First-principles data

Formula; Space group; Case; Functional; Remark; Result
Cu₂MgSiSeS₃; Cm, #8; -; ensemble Monte Carlo (on r2SCAN's valleys corrected by HSE06); -; "relative decrease in electron velocity between the peak-velocity field and twice that field 27 %; peak electron drift velocity 1.46 10⁷ cm/s; field strength at which the electron drift velocity rises to 90% of its maximum 40 kV/cm; electron mobility parallel to the electric field (Monte Carlo) 570 cm²/Vs; threshold field E_th for peak electron velocity 59 kV/cm; electron ⟨E⟩ at 100 kV/cm 0.305 eV"
LiPrTe; P4/nmm, #129; -; Meep, on r2SCAN; -; "photomask dense-line image contrast 94.6 %; mask-induced best-focus difference between two pitches 7.5 nm"
Mn₅O₈; C2/m, #12; -; Boltzmann equation in r2SCAN; -; "fraction of the phonon thermal conductivity carried by interband tunneling at room temperature (r2SCAN BTE) 2.82 %; average phonon broadening relative to mode frequency at room temperature from the BTE with the r2SCAN functional 1.15 %"
EuGd₂Te₄; P2/m, #10; temperature: 300; Boltzmann equation in PET-OMat, on a structure that the potential relaxed and DFT didn't; without scattering by electrons or spins; "direction-averaged lattice thermal conductivity at room temperature from the phonon BTE with a machine-learning interatomic potential 2.30 W m⁻¹ K⁻¹; phonon thermal conductivity in the direction of highest conductivity at room temperature from Boltzmann transport calculations with an ML potential 2.83 W m⁻¹ K⁻¹; lattice contribution to the thermal conductivity at room temperature, minimized over direction (Boltzmann equation, ML interatomic potential) 1.63 W m⁻¹ K⁻¹; lattice thermal conductivity anisotropy ratio κ_max/κ_min at room temperature (BTE, machine-learned potential) 1.74; average lattice thermal conductivity without isotope scattering at room temperature from the Boltzmann transport equation with a machine-learned interatomic potential 2.33 W m⁻¹ K⁻¹; MLIP lattice thermal conductivity in the a direction at room temperature from the phonon BTE 2.27 W m⁻¹ K⁻¹"
La₄Ga₆O₁₅; Ima2, #46; temperature: 300; Boltzmann equation in PET-MAD, on a structure that the potential relaxed and DFT didn't; -; "direction-averaged lattice thermal conductivity at room temperature from the phonon BTE with a machine-learning interatomic potential 1.19 W m⁻¹ K⁻¹; phonon thermal conductivity in the direction of highest conductivity at room temperature from Boltzmann transport calculations with an ML potential 1.42 W m⁻¹ K⁻¹; lattice contribution to the thermal conductivity at room temperature, minimized over direction (Boltzmann equation, ML interatomic potential) 0.99 W m⁻¹ K⁻¹; lattice thermal conductivity anisotropy ratio κ_max/κ_min at room temperature (BTE, machine-learned potential) 1.43; average lattice thermal conductivity without isotope scattering at room temperature from the Boltzmann transport equation with a machine-learned interatomic potential 1.19 W m⁻¹ K⁻¹; avg. phonon linewidth/frequency (300 K, BTE, ML potential) 4.55 %"
Ga₂Si₂O₇; C2/c, #15; -; r2SCAN; -; "modulus of rigidity 72 GPa; elastic modulus 182 GPa"
LuZnGaO₄; P2/m, #10; -; r2SCANh; -; E_f -2.61 eV/atom
Mn₃FeRh₂As₃; Amm2, #38; -; r2SCAN; -; net magnetization 1.03 μB per atom
Ba2ZnO2Cl2; C2/m; -; HSEsol; -; volume per atom 22.4 Å^3/atom
AgIn₂AsS₂; I4̄m2, #119; -; r2SCAN; -; calculated energy band gap 0.26 eV
CuAlTeS; Cc, #9; -; r2SCANh; -; "electronic contribution to the dielectric constant 6.89; frequency of the lowest Γ-point optical mode 72 cm⁻¹; highest phonon frequency at Γ with the non-analytical term correction 459 cm⁻¹"
Ag₂ZnSiTe₂S₂; C2, #5; -; HSE06; -; volume per atom 25.2 Å^3/atom
Cu2CdGeSeS3; Cm; -; r2SCAN; -; "phononic thermal conductivity κ_ph parallel to the crystallographic a axis at room temperature from the BTE at the r2SCAN level 4.62 W m⁻¹ K⁻¹; lattice contribution to the thermal conductivity along b at room temperature (Boltzmann transport, r2SCAN meta-GGA) 4.33 W m⁻¹ K⁻¹; lattice thermal conductivity κ_L in the c direction at room temperature from the phonon BTE with the r2SCAN functional 3.85 W m⁻¹ K⁻¹; cutoff MFP giving half of the total lattice thermal conductivity at room temperature by the BTE with the r2SCAN meta-GGA 134.2 nm; r2SCAN-BTE orientationally averaged lattice thermal conductivity at room temperature in the isotopically pure limit 4.17 W m⁻¹ K⁻¹; τ_4ph⁻¹/τ_tot⁻¹ for heat-carrying modes (r2SCAN-BTE, T = 300 K) 14.6 %"
ordered Sc₀.₂₅Al₀.₇₅N; Cm, #8; -; r2SCAN; -; "phononic thermal conductivity κ_ph parallel to the crystallographic a axis at room temperature from the BTE at the r2SCAN level 77.49 W m⁻¹ K⁻¹; lattice contribution to the thermal conductivity along b at room temperature (Boltzmann transport, r2SCAN meta-GGA) 108.78 W m⁻¹ K⁻¹; lattice thermal conductivity κ_L in the c direction at room temperature from the phonon BTE with the r2SCAN functional 74.80 W m⁻¹ K⁻¹; cutoff MFP giving half of the total lattice thermal conductivity at room temperature by the BTE with the r2SCAN meta-GGA 134.6 nm; r2SCAN-BTE orientationally averaged lattice thermal conductivity at room temperature in the isotopically pure limit 86.44 W m⁻¹ K⁻¹; τ_4ph⁻¹/τ_tot⁻¹ for heat-carrying modes (r2SCAN-BTE, T = 300 K) 2.0 %"
ZnGeAsP; I2₁2₁2₁, #24; -; r2SCAN; -; "phononic thermal conductivity κ_ph parallel to the crystallographic a axis at room temperature from the BTE at the r2SCAN level 22.28 W m⁻¹ K⁻¹; lattice contribution to the thermal conductivity along b at room temperature (Boltzmann transport, r2SCAN meta-GGA) 23.37 W m⁻¹ K⁻¹; lattice thermal conductivity κ_L in the c direction at room temperature from the phonon BTE with the r2SCAN functional 22.33 W m⁻¹ K⁻¹; cutoff MFP giving half of the total lattice thermal conductivity at room temperature by the BTE with the r2SCAN meta-GGA 297.3 nm; r2SCAN-BTE orientationally averaged lattice thermal conductivity at room temperature in the isotopically pure limit 23.60 W m⁻¹ K⁻¹; τ_4ph⁻¹/τ_tot⁻¹ for heat-carrying modes (r2SCAN-BTE, T = 300 K) 7.6 %"
KIn₂Sn₃; P3̄m1, #164; -; r2SCAN+rVV10, with independent particles; -; "film k at 193 nm 1.81; film n at 193 nm 0.31"